Computed values

GGA-PBEsol run on tetragonal CoNiTe2O2 [P4mm], +1.2% biaxial strain in the (001) plane finished: net spin moment = 0.13 Bohr magnetons per atom
r²SCAN run on orthorhombic RhNiAg4 [Pmmm], on the lattice of RhPdAg4 finished: net spin moment = 0.21 Bohr magnetons per atom
PBEsol+SOC run on orthorhombic Mn2CoB2 [Cmmm] finished: net spin moment = 1.12 Bohr magnetons per atom
LDA run on hexagonal MoVTe4 [P-6m2], -4.5% uniaxial strain along [1-100] finished: net spin moment = 0.16 Bohr magnetons per atom
TM run on tetragonal FeNi4 [I4/m] finished: net spin moment = 1.07 Bohr magnetons per atom; vs measured: Ni0.8Fe0.2 (alloy, Fm-3m): saturation moment per atom 1 μB
HSE run on Gd3GaO6 [R3] finished: net spin moment = 2.10 Bohr magnetons per atom
HSE run on 1T-MnSe2 [P-3m1], +0.75% biaxial strain in the (0001) plane finished: net spin moment = 1.00 Bohr magnetons per atom; vs measured: MnSe2 (P-3m1): saturation moment per atom 1.3 μB (monolayer, film, approximate, MBE-grown on GaSe-seeded GaAs)
PBEsol+U run on H4CuO2Br2 [C2/m] (remark: not the ground state) finished: net spin moment = 0.11 Bohr magnetons per atom
HSE run on MnNi2 [Fd-3m] (remark: not the ground state) finished: net spin moment = 1.87 Bohr magnetons per atom
LDA run on VO2 [Fm-3m], on the lattice of CrO2 finished: net spin moment = 0.33 Bohr magnetons per atom
GGA-PBEsol run on orthorhombic MnFeInGa [Pmmm], -1% biaxial strain in the (010) plane finished: net spin moment = 1.15 Bohr magnetons per atom
LDA run on orthorhombic Li3RhO4 [Cmmm] finished: net spin moment = 0.00 Bohr magnetons per atom
r²SCAN run on cubic Co3Ni [Pm-3m], at 4.5 GPa finished: net spin moment = 1.56 Bohr magnetons per atom
optB86b-vdW run on orthorhombic Cs2Co4Se3S [Amm2] finished: net spin moment = 0.34 Bohr magnetons per atom
LDA run on trigonal MnNi3Ga2 [P-3m1] finished: net spin moment = 0.64 Bohr magnetons per atom
r²SCAN run on NiWO4 [P2/c], -1.5% biaxial strain in the (100) plane (remark: not the ground state) finished: net spin moment = 0.33 Bohr magnetons per atom
vdW-DF-C09 run on monoclinic NaNiO2 [P2_1/c], +1.5% shear strain between [100] and [010] finished: net spin moment = 0.25 Bohr magnetons per atom
LDA run on cubic NiV [Pm-3m] finished: net spin moment = 0.00 Bohr magnetons per atom
HSE run on trigonal Nb2VAu9 [P-3m1] finished: net spin moment = 0.78 Bohr magnetons per atom
r2SCAN-L run on V3Cr [Fm-3m], on the lattice of V3Mo finished: net spin moment = 0.24 Bohr magnetons per atom
v2-sregTM run on rhombohedral BaIrF6 [R-3m], +1.5% biaxial strain in the (11-20) plane finished: net spin moment = 0.12 Bohr magnetons per atom
LDA run on Fe5Ga [Cmmm] finished: net spin moment = 1.82 Bohr magnetons per atom
GGA-PBEsol run on monoclinic CrCuTe4 [P2/m], +3% biaxial strain in the (100) plane, other dimensions held finished: net spin moment = 0.43 Bohr magnetons per atom
LDA run on CoGa2Se4 [I-42m], +0.75% biaxial strain in the (001) plane finished: net spin moment = 0.00 Bohr magnetons per atom